Within r²SCAN+rVV10, Cl8Cu2NaTe (space group P-1) is found to have a hole effective mass along a direction 5° from [111] of 0.61 m_e, a hole effective mass along a direction 15° from [1−1−1] of 3.7 m_e and a hole effective mass along a direction 16° from [01−1] of 15 m_e.

YMnInS3 (space group Cmcm) was studied in r2SCAN, where its c-axis hole mass mh,c equals 1.0 m_e, its hole effective mass along a equals 1.0 m_e and its hole eff. mass (b direction) equals 2.1 m_e.

Within r²SCAN+rVV10, C14H11FN2O3 (space group Cc) is found to have a hole effective mass at 3° from the c* axis of 0.72 m_e and a hole mass 3° off the a-axis of 9.2 m_e.

La5YN6 (lanthanum yttrium nitride) (space group C2/m) was studied in r2SCAN, where its mh* along [10−1] equals 0.29 m_e, its hole eff. mass (b direction) equals 2.3 m_e and its mh* along [101] equals 2.3 m_e.

Within r²SCAN+U, BaBiCoO4 (barium bismuth cobalt oxide) (space group P-1) is found to have a hole effective mass along a direction 9° from [10−1] of 10 m_e and a hole effective mass along a direction 3° from [110] of 39 m_e.

C30H28N2O4 (space group P-1) was studied in r²SCAN+rVV10, where its hole effective mass along a equals 3.2 m_e.

C22H13ClN2 (space group P-1) was studied in r²SCAN+rVV10, where its hole effective mass along a direction 5° from [1−10] equals 1.2 m_e and its mh at 18° to [001] equals 7.4 m_e.

Within r²SCAN+rVV10, Cu3N2O14Pb2Se2 (space group Cmc21) is found to have a hole effective mass along a of 5.4 m_e and a hole eff. mass (b direction) of 24 m_e.

Within r²SCAN+rVV10, AsTeY (space group Pnma) is found to have a hole effective mass along a of 0.23 m_e, a hole eff. mass (b direction) of 0.35 m_e and a c-axis hole mass mh,c of 0.92 m_e.

Within r2SCAN, BaH2O (space group P4/nmm) is found to have an effective mass of holes in the a–b plane of 5.1 m_e and a c-axis hole mass mh,c of 8.0 m_e.

RbLiFe2Cl8 (rubidium lithium iron chloride) (space group C2/m) was studied in r²SCAN+U+rVV10, where its hole eff. mass (b direction) equals 1.9 m_e and its hole mass 3° off the a-axis equals 7.0 m_e.

Within r²SCAN+rVV10, RbCrP2Se3S4 (space group C2) is found to have a hole eff. mass (b direction) of 3.5 m_e, a hole effective mass along a direction 3° from [101] of 6.6 m_e and a hole effective mass along a direction 20° from [10−1] of 7.7 m_e.